## Si(100)-(2×1), with one NH2 and one H on each dimer, and every NH2 on the same side of the row, reaction [C4H9S]* + Hf(NMe2)4 → NMe2* + [C4H9S]Hf(NMe2)3 (Hf(NMe2)4 = tetrakis(dimethylamido)hafnium) at a full inhibitor layer of butanethiol (bound by BuSH + NH2* → C4H9S* + NH3; 3.4 per nm²), less one molecule per cell,, 1.18 nm² cell
r2SCAN+rVV10 results
remark: not checked against measurements
ΔE_rxn (separated reactants → adsorbed products): -0.85 eV

## pristine (100) surface of TiN, reaction RuO4 → RuO3* + O* at a full inhibitor layer of hexanethiol (bound by HexSH → C6H13S* + ½ H2; 5.6 per nm²), surface cell area 1.78 nm²
optB88-vdW//r2SCAN+rVV10 results
remark: not checked against measurements; other bonds change too; the inhibitors move aside, over an unknown barrier
ΔE_rxn (separated reactants → adsorbed products): -3.23 eV

## a-HfO₂ (6.7 OH/nm²), reaction O-[C3H9Si]* + Y(MeCp)3 → O-Y(MeCp)2* + [C3H9Si]MeCp (Y(MeCp)3 = tris(methylcyclopentadienyl)yttrium) at a full inhibitor layer of (dimethylamino)trimethylsilane (bound by SiMe3(NMe2) + H* → SiC3H9* + C2H7N; 2.5 per nm²), less one molecule per cell,, surface cell area 1.19 nm²
ωB97M-V//r2SCAN+rVV10 results
remark: not checked against measurements; one patch of a glass that a learned potential made
ΔE_rxn (separated reactants → adsorbed products): 0.23 eV
overall reaction energy, separated reactants to separated products: 0.99 eV

## hydroxylated monoclinic ZrO2(-111), with 4.5 bridging OH per nm², reaction MoCl5 → MoCl4* + Cl* at a full inhibitor layer of ethanol (bound by EtOH + OH* → C2H5O* + H2O; 4.5 per nm²), less one molecule per cell,, 1.33 nm² cell
optB88-vdW//r2SCAN+rVV10 results
remark: not checked against measurements; in the adsorbed product the ligand only bridges to the surface; other bonds change too
ΔE_rxn (separated reactants → adsorbed products): -2.67 eV

## bare Mo(110), reaction [C4H9S]* + MoO2Br2 → Br* + [C4H9S]MoO2Br* at a full inhibitor layer of butanethiol (bound by BuSH → C4H9S* + ½ H2; 5.9 per nm²), 1.54 nm² cell
rev-vdW-DF2//r2SCAN+rVV10 results
remark: not checked against measurements; other bonds change too
ΔE_rxn (separated reactants → adsorbed products): -1.96 eV
overall reaction energy, separated reactants to separated products: 2.31 eV

## clean Cu(111), reaction C4H11O3Si* + H2 → Si(nBu)(OH)3 + H* at a full inhibitor layer of butyltrihydroxysilane (bound by Si(nBu)(OH)3 → SiC4H11O3* + ½ H2; 5.4 per nm²), surface cell area 1.48 nm²
rev-vdW-DF2//r2SCAN+rVV10 results
remark: r2SCAN+rVV10 missed its lab check on layers' densities and losses; other bonds change too; the reference surface relaxed to a lower form
overall reaction energy, separated reactants to separated products: 1.59 eV
desorption energy of the gaseous by-product: 1.14 eV

## OH-terminated a-MoO₃ (4.1 OH/nm²) as a model for molybdenum native oxide, reaction O-H* + Ru(EtCp)2 → O-Ru(EtCp)* + EtCpH (Ru(EtCp)2 = bis(ethylcyclopentadienyl)ruthenium) at a full inhibitor layer of pyridine (bound by pyridine → C5H4N* + H*; 2.0 per nm²), surface cell area 1.46 nm²
r2SCAN+rVV10 results
remark: not checked against measurements; a structure isn't fully relaxed; one patch of a glass that a learned potential made
ΔE_rxn (separated reactants → adsorbed products): 0.13 eV
overall reaction energy, separated reactants to separated products: 1.31 eV

## bare Ru(0001), reaction HfI4 → HfI3* + I* at a full inhibitor layer of bis(dimethylamino)dimethylsilane (bound by SiMe2(NMe2)2 → SiC6H17N2* + ½ H2; 1.9 per nm²), less one molecule per cell,, 1.57 nm² cell
r2SCAN+rVV10 results
remark: not checked against measurements
ΔE_rxn (separated reactants → adsorbed products): -4.62 eV

## amorphous SiO2 with 4.1 OH per nm², reaction O-[C5H10F3Si]* + MoO2Cl2 → O-MoOCl2(O[C5H10F3Si])* at a full inhibitor layer of (dimethylamino)dimethyl(3,3,3-trifluoropropyl)silane (bound by SiMe2(C2H4CF3)(NMe2) + H* → SiC5H10F3* + C2H7N; 2.1 per nm²), 1.45 nm² cell
r2SCAN+rVV10 results
remark: not checked against measurements; one patch of a glass that a learned potential made; the slab has a lower form
ΔE_rxn (separated reactants → adsorbed products): -0.36 eV

## clean W(110), reaction CH3S* + H2O → MeSH + OH* at a full inhibitor layer of methanethiol (bound by MeSH → CH3S* + ½ H2; 8.1 per nm²), surface cell area 1.48 nm²
RPBE//r2SCAN+rVV10 results
remark: r2SCAN+rVV10 missed its lab check on layers' densities and losses; other bonds change too
overall reaction energy, separated reactants to separated products: 0.01 eV

## amorphous Al2O3 with 7.2 F per nm², reaction F* + MoCl5 → Cl* + MoFCl4 at a full inhibitor layer of aniline (bound by aniline → aniline*; 0.9 per nm²), 1.11 nm² cell
optB88-vdW//r2SCAN+rVV10 results
remark: not checked against measurements; one patch of a glass that a learned potential made; the slab has a lower form
overall reaction energy, separated reactants to separated products: 0.16 eV

## disordered RuO₂/Ru(0001) with 3.8 OH nm⁻², a stand-in for ruthenium's native oxide, reaction Ru(acac)3 → C15H20O6Ru* + H* (by C-H scission; Ru(acac)3 = tris(acetylacetonato)ruthenium), surface cell area 1.57 nm²
RPBE//r2SCAN+rVV10 results
remark: not checked against measurements; a product has no bond to the surface, and might desorb; its electronic state is in doubt; one patch of a glass that a learned potential made
energy of the adsorbed products relative to the separated reactants, with surface annealing: 1.12 eV